the vanadium Σ5(310) tilt boundary with boron and carbon impurities was studied in PBE, where its γGB equals -1.16 J m⁻², its grain boundary segregation energy equals -2.05 eV per solute, its embrittling potency of the solute equals -1.31 eV per solute and its segregation energy for the most loosely bound solute equals -1.65 eV.
the Σ11(113) grain boundary in aluminum with segregated gold was studied in PBE, where its γGB equals 0.136 J m⁻², its work of separation per unit area equals 1.66 J m⁻², its segregation energy for the most loosely bound solute equals -0.116 eV and its GB expansion equals 0.586 Å.